When SrS₃ (strontium trisulfide) [P4̄2₁m] is calculated with HSE06+D3, the volume is 21.1 Å³ per atom. When CsHfF5 [P4/mmm] is calculated with r2SCAN, of the electrons alone, at long wavelengths, the refractive index is 1.413 and the birefringence is 0.003. When Li₅Hg₂Bi₅ [P4mm] is calculated with r2SCAN+rVV10, from the optical spectrum, the plasma energy of the free electrons is 6.75 eV. When Ca₄SbBr₅ [C2/m] is calculated with r2SCAN+rVV10, the density is 3.48 g/cm³, the energy above competing phases is 15 meV/atom and the cohesive energy is 3.94 eV/atom. When W₂O₂BrCl₃ [Cm] is calculated with r2SCAN+rVV10, for the best-conducting or the mean polarisation, the photon energy at which transitions between bands give an ε2 of 1 for the best-conducting or the mean polarisation is 3.21 eV and the energy of the lowest plasmon for the best-conducting or the mean polarisation is 2.62 eV. We ran HSE06 hybrid DFT on NaHS [P21/m] and found that its computed band gap is 4.39 eV. Experiment gives Mg2SiO4 (olivine, Pnma) a density of 3.22 g/cm³. We ran r2SCAN meta-GGA on Mg₂SiO₄ (magnesium orthosilicate) [P3̄m1] and found that its density is 3.20 g/cm³, its energy above competing phases is 66 meV/atom and its cohesive energy is 5.79 eV/atom. We ran r2SCAN+rVV10 on Rb₂TeI₂Br₄ [I4/m] and found that its volume is 37.0 Å³ per atom. When Bi(TeO₃)F [P2₁] is calculated with r2SCAN, of the electrons alone, at long wavelengths, the birefringence is 0.138 and the refractive index is 2.136. When BiNbO₄ (bismuth niobate) [C2/c] is calculated with r2SCAN, on the structure from HSE06, of the electrons alone, at long wavelengths, the refractive index in r2SCAN is 2.475 and the birefringence in r2SCAN is 0.200. We ran r2SCAN meta-GGA on TcPt₂ [I4/mmm] and found that its energy of formation is -0.20 eV per atom. We ran r2SCAN meta-GGA on Mg₂WRe₂O₁₂ [C2/c] and found that its energy of formation is -2.23 eV per atom. When Y₂BP₇O₂₂ [R3c] is calculated with r2SCAN meta-GGA, the density is 2.77 g/cm³ and the cohesive energy is 5.80 eV/atom. When BaPdPtIn₂ [I4mm] is calculated with PBEsol with the coupling to phonons, the Sommerfeld coefficient γ is 9.27 mJ/(mol K²). We ran HSE06 hybrid DFT on inverse spinel Mg2SnO4 [Imma] and found that its volume is 11.5 Å³ per atom. We ran r2SCAN+rVV10 on SrTa₂Cl₁₂ [P4̄] and found that its volume is 27.9 Å³ per atom.